First-principles data

| Compound | System | Theory | Remark | Initial-state chemical shift of the In 1s binding energy from its mean in the defect-free film [eV] | In 1s BE shift (initial state only, same atom, defective minus pristine) [eV] |
|---|---|---|---|---|---|
| underdense amorphous InGaZnO₄ of density 5.53 g/cm³ | In atom (bonded to 5 O; 3.79 Å from the defect) at an O vacancy holding two H (charge 0; as two H on metals; the missing O was bonded to 1 Ga and 2 Zn; nearest metals Zn at 1.7 Å, Ga at 2.2 Å, Zn at 2.6 Å, Zn at 3.3 Å and Ga at 3.7 Å) | r2SCAN | not checked against measurements; a learned potential made the glass; includes a lasting rearrangement of the glass; with the core hole its sign may differ | 0.11 | 0.20 |